Calculated properties

| Compound | Symmetry | Functional | Plasma frequency of the conduction electrons [eV] | measured |
|---|---|---|---|---|
| TiNb3N4 | Pm-3m | r2SCAN, from the optical spectrum | 9.75 | - |
| Li2AuIn | F-43m, no. 216 | r2SCAN, from the optical spectrum | 7.57 | - |
| Sc2NiSi | P21/m, no. 11 | r2SCAN+rVV10, from the optical spectrum | 1.90 | - |
| Pd | Fm-3m | r2SCAN, from the optical spectrum | 7.42 | plasma energy 5.67 eV (from infrared Drude fit, optical) |
| MgHf4N5 | I4/m, no. 87 | r2SCAN, from the optical spectrum | 6.25 | - |
| TiTa2Mo | F-43m, no. 216 | r2SCAN+rVV10, from the optical spectrum | 7.71 | - |
| Ti2Si | I4/mcm, no. 140 | r2SCAN, from the optical spectrum | 3.13 | - |
| MgTi3N4 | R-3m, no. 166 | r2SCAN, from the optical spectrum | 3.73 | - |
| PrNdTe | I4/mmm, no. 139 | r2SCAN, from the optical spectrum | 3.67 | - |
| TmAu2 | I4/mmm, no. 139 | r2SCAN, from the optical spectrum | 5.18 | - |
| ordered Ta0.25Nb0.75Te2 | P2/m, no. 10 | r2SCAN, from the optical spectrum | 2.18 | - |
| CaAlGe2 | P-3m1, no. 164 | r2SCAN, from the optical spectrum | 1.51 | - |
| La3Nb2N6 | I4/mmm, no. 139 | r2SCAN, from the optical spectrum | 2.85 | - |
| Ti4CN | P21/c, no. 14 | r2SCAN+rVV10, from the optical spectrum | 3.51 | - |
| CaCr4C4 | I4/m | r2SCAN, from the optical spectrum | 2.18 | - |
| Y3Ni6Zn2 | Im-3m, no. 229 | r2SCAN, from the optical spectrum | 2.29 | - |